{"compound": "YScPt2", "space_group": "Fm-3m", "system": "Hf substituting for Sc, 1 in 8", "method": "SCAN+rVV10", "density of states within about 0.4 eV of the Fermi level [states/eV per atom]": 0.523}
{"compound": "Ga2LaNiRh", "space_group": "P4/nmm", "system": "neutral Ga vacancy defect (Vac_Ga) (5-fold site), 30-atom cell", "method": "MS-B86bl", "density of states within about 0.4 eV of the Fermi level [states/eV per atom]": 0.581}
{"compound": "Al6CrHf", "space_group": "P4/mmm", "method": "r2SCAN+SOC", "density of states within about 0.4 eV of the Fermi level [states/eV per atom]": 0.316, "largest spin moment on one atom [μB]": 2.922, "largest orbital moment on one atom, in size [μB]": 0.004}
{"compound": "delta′-NbN", "space_group": "P63/mmc", "system": "Co substituting for Nb, 1 in 24", "method": "r²SCAN", "density of states within about 0.4 eV of the Fermi level [states/eV per atom]": 0.212, "spin polarisation near the Fermi level [%]": 0.20, "net spin moment of the cell [μB]": 2.768, "largest spin moment on one atom [μB]": 2.227}
{"compound": "In2Ti9Zn", "space_group": "P4/mmm", "system": "neutral In vacancy defect (Vac_In), 24-atom cell", "method": "HSE12s", "density of states within about 0.4 eV of the Fermi level [states/eV per atom]": 0.953}
{"compound": "Co2TiV13", "space_group": "Imma", "system": "middle pair", "method": "GGA-PBEsol", "density of states within about 0.4 eV of the Fermi level [states/eV per atom]": 1.345}
{"compound": "IrRh2Ta3", "space_group": "P4/mmm", "system": "neutral Rh-on-Ta antisite defect (Rh_Ta) (next to 8 Rh and 4 Ta), 24-atom cell", "method": "r²SCAN", "density of states within about 0.4 eV of the Fermi level [states/eV per atom]": 0.712}
{"compound": "AgPtRh", "space_group": "P4/nmm", "system": "Cu atom occupying an Ag lattice site (Cu_Ag), 25% Cu", "method": "rev-vdW-DF2", "density of states within about 0.4 eV of the Fermi level [states/eV per atom]": 0.974}